We ran PBEsol on vacancy-compensated Sr-doped Hf0.5Zr0.5O2 in the antipolar Pbca structure, 3.12% Sr on cation sites, 1.56% V_O on O sites (film constrained in plane to the (111) net of the polar phase, biaxially strained by +2%, own lowest-energy orientation, alloy modeled by one Zr16Hf15SrO63 SQS) (remark: not checked against measurements) and found that its energy relative to the polar Pca21 film is -4.2 meV per formula unit.

We ran r2SCAN on vacancy-compensated Al-doped HfO2 in the antipolar Pbca structure, 12.5% Al on cation sites, 3.12% V_O on O sites (film constrained in plane to the (111) net of the polar phase, biaxially strained by 0%, own lowest-energy orientation, alloy modeled by one Hf28Al4O62 SQS) (remark: not checked against measurements; a more distorted form of the stress-free polar phase is lower) and found that its energy relative to the polar Pca21 film is 17.1 meV per formula unit.

We ran HSE06 on r2SCAN+rVV10 geometries on Hf0.5Zr0.5O2:N in the monoclinic P21/c phase, N on 3.12% of the anion sublattice, compensating V_O on 1.56% of sites (film constrained in plane to the (111) net of the polar phase, biaxially strained by +2%, own lowest-energy orientation, alloy modeled by one Hf16Zr16O61N2 SQS) (remark: not checked against measurements) and found that its energy relative to the polar Pca21 film is -15.0 meV per formula unit.

When the antipolar Pbca phase of ZrO2 (εxx = εyy = +1% referred to the polar phase's (101) plane, this phase's own lowest-energy orientation) is calculated with r2SCAN+rVV10 (remark: not checked against measurements), the energy relative to the polar Pca21 film is -9.9 meV per formula unit.

When P42/nmc HfO2 containing 1.56% uncompensated V_O per O site (Hf32O63 cell, energetically most favorable orientation of this phase when held to the polar phase's (001) plane at 0% equibiaxial strain) is calculated with r2SCAN+rVV10 (remark: this method missed its lab check), the energy relative to the polar Pca21 film is 82.5 meV per formula unit.

We ran HSE06 on r2SCAN+rVV10 geometries on monoclinic Hf0.5Zr0.5O2, space group P21/c, doped with beryllium (3.12% of cation sites) and containing 1.56% compensating oxygen vacancies (film constrained in plane to the (001) net of the polar phase, biaxially strained by 0%, own lowest-energy orientation, alloy modeled by one Zr16Hf15BeO63 SQS) (remark: not checked against measurements) and found that its energy relative to the polar Pca21 film is -55.1 meV per formula unit.

We ran r2SCAN+rVV10 on monoclinic Hf0.5Zr0.5O2, space group P21/c, doped with zinc (3.12% of cation sites) and containing 1.56% compensating oxygen vacancies (film constrained in plane to the (001) net of the polar phase, biaxially strained by +2%, own lowest-energy orientation, alloy modeled by one Zr16Hf15ZnO63 SQS) (remark: not checked against measurements) and found that its energy relative to the polar Pca21 film is -69.3 meV per formula unit.

When t-phase Hf0.5Zr0.5O2 (P42/nmc) with 12.5% Al (cation-site basis) and 3.12% compensating O vacancies (O-site basis) (film constrained in plane to the (111) net of the polar phase, biaxially strained by 0%, own lowest-energy orientation, alloy modeled by one Hf14Zr14Al4O62 SQS) is calculated with PBEsol (remark: the same calculation in r2SCAN+rVV10 missed its lab check; the polar phase is strongly distorted; a more distorted form of the stress-free polar phase is lower; the tetragonal cell is distorted, and is tetragonal only on average), the energy relative to the polar Pca21 film is -51.6 meV per formula unit.

We ran HSE06 on r2SCAN+rVV10 geometries on oxygen-deficient ZrO2 in the antipolar Pbca phase, with 3.12% of oxygen sites empty and no charge compensation (Zr32O62 cell, energetically most favorable orientation of this phase when held to the polar phase's (111) plane at -2% equibiaxial strain) (remark: not checked against measurements) and found that its energy relative to the polar Pca21 film is -18.6 meV per formula unit.

We ran PBEsol on t-phase Hf0.5Zr0.5O2 (P42/nmc) with 12.5% Sc (cation-site basis) and 3.12% compensating O vacancies (O-site basis) (film constrained in plane to the (111) net of the polar phase, biaxially strained by 0%, own lowest-energy orientation, alloy modeled by one Hf14Zr14Sc4O62 SQS) (remark: the same calculation in r2SCAN+rVV10 missed its lab check) and found that its energy relative to the polar Pca21 film is 5.5 meV per formula unit.

We ran LDA on Ti-doped antipolar orthorhombic Pbca Hf0.5Zr0.5O2 with 12.5% of the cation sites occupied by Ti (film constrained in plane to the (001) net of the polar phase, biaxially strained by +2%, own lowest-energy orientation, alloy modeled by one Hf14Zr14Ti4O64 SQS) (remark: not checked against measurements) and found that its energy relative to the polar Pca21 film is -16.3 meV per formula unit.

We ran r2SCAN+rVV10 on t-phase ZrO2 (P42/nmc) with 6.25% Nd (cation-site basis) and 1.56% compensating O vacancies (O-site basis) (film constrained in plane to the (001) net of the polar phase, biaxially strained by -2%, own lowest-energy orientation, alloy modeled by one Zr30Nd2O63 SQS) (remark: this method missed its lab check) and found that its energy relative to the polar Pca21 film is -8.8 meV per formula unit.

We ran r2SCAN on Sn-doped Pbcn Hf0.5Zr0.5O2 (6.25 cat.% Sn) (film constrained in plane to the (111) net of the polar phase, biaxially strained by +2%, own lowest-energy orientation, alloy modeled by one Hf15Zr15Sn2O64 SQS) (remark: not checked against measurements) and found that its energy relative to the polar Pca21 film is 15.4 meV per formula unit.

When vacancy-compensated La-doped ZrO2 in the antipolar Pbca structure, 6.25% La on cation sites, 1.56% V_O on O sites (film constrained in plane to the (001) net of the polar phase, biaxially strained by 0%, own lowest-energy orientation, alloy modeled by one Zr30La2O63 SQS) is calculated with r2SCAN+rVV10 (remark: not checked against measurements), the energy relative to the polar Pca21 film is -5.2 meV per formula unit.

We ran r2SCAN+rVV10 on aluminum and tantalum co-doped Hf0.5Zr0.5O2, monoclinic P21/c polymorph, 6.25% and 6.25% of cation sites respectively (film constrained in plane to the (001) net of the polar phase, biaxially strained by -2%, own lowest-energy orientation, alloy modeled by one Hf14Zr14Al2Ta2O64 SQS) (remark: not checked against measurements) and found that its energy relative to the polar Pca21 film is -32.9 meV per formula unit.

We ran r2SCAN+rVV10 on tetragonal P42/nmc ZrO2 with Ce substituting 12.5% of the cations (film constrained in plane to the (111) net of the polar phase, biaxially strained by +2%, own lowest-energy orientation, alloy modeled by one Zr28Ce4O64 SQS) (remark: this method missed its lab check; the tetragonal cell is distorted, and is tetragonal only on average) and found that its energy relative to the polar Pca21 film is 2.0 meV per formula unit.

When the polar Pca2₁ phase of HfO2 with 12.5 cat.% Y and compensating vacancies on 3.12% of O sites (film constrained in plane to the (111) net of the polar phase, biaxially strained by -2%, own lowest-energy orientation, alloy modeled by one Hf28Y4O62 SQS) is calculated with r2SCAN (remark: not checked against measurements), the energy relative to the polar Pca21 film is -0.2 meV per formula unit.

We ran HSE06 on r2SCAN+rVV10 geometries on m-phase HfO2 (P21/c) with a tin content of 6.25% of all cations (film constrained in plane to the (001) net of the polar phase, biaxially strained by +2%, own lowest-energy orientation, alloy modeled by one Hf30Sn2O64 SQS) (remark: not checked against measurements) and found that its energy relative to the polar Pca21 film is -86.5 meV per formula unit.

When the polar Pca2₁ phase of HfO2 with 6.25 cat.% Gd and compensating vacancies on 1.56% of O sites (film constrained in plane to the (111) net of the polar phase, biaxially strained by -3%, own lowest-energy orientation, alloy modeled by one Hf30Gd2O63 SQS) is calculated with PBEsol (remark: not checked against measurements), the energy relative to the polar Pca21 film is -3.9 meV per formula unit.

When vacancy-compensated Ca-doped ZrO2 in the antipolar Pbca structure, 6.25% Ca on cation sites, 3.12% V_O on O sites (film constrained in plane to the (111) net of the polar phase, biaxially strained by 0%, own lowest-energy orientation, alloy modeled by one Zr30Ca2O62 SQS) is calculated with HSE06 on r2SCAN+rVV10 geometries (remark: not checked against measurements; the polar phase is strongly distorted), the energy relative to the polar Pca21 film is -6.9 meV per formula unit.

When t-phase ZrO2 (P42/nmc) with 3.12% Zn (cation-site basis) and 1.56% compensating O vacancies (O-site basis) (film constrained in plane to the (001) net of the polar phase, biaxially strained by -2%, own lowest-energy orientation, alloy modeled by one Zr31ZnO63 SQS) is calculated with r2SCAN (remark: the same calculation in r2SCAN+rVV10 missed its lab check), the energy relative to the polar Pca21 film is 10.1 meV per formula unit.

We ran LDA on HfO2 (Pca2₁) doped with Ti at 6.25% of the cation sublattice (film constrained in plane to the (111) net of the polar phase, biaxially strained by -2%, own lowest-energy orientation, alloy modeled by one Hf30Ti2O64 SQS) (remark: not checked against measurements) and found that its energy relative to the polar Pca21 film is -0.4 meV per formula unit.

When monoclinic ZrO2, space group P21/c, doped with lutetium (6.25% of cation sites) and containing 1.56% compensating oxygen vacancies (film constrained in plane to the (001) net of the polar phase, biaxially strained by -2%, own lowest-energy orientation, alloy modeled by one Zr30Lu2O63 SQS) is calculated with HSE06 on r2SCAN+rVV10 geometries (remark: not checked against measurements), the energy relative to the polar Pca21 film is -40.8 meV per formula unit.

When the polar Pca2₁ phase of HfO2 with 12.5 cat.% La and compensating vacancies on 3.12% of O sites (film constrained in plane to the (111) net of the polar phase, biaxially strained by 0%, own lowest-energy orientation, alloy modeled by one Hf28La4O62 SQS) is calculated with HSE06 on r2SCAN+rVV10 geometries (remark: not checked against measurements), the energy relative to the polar Pca21 film is 0.0 meV per formula unit.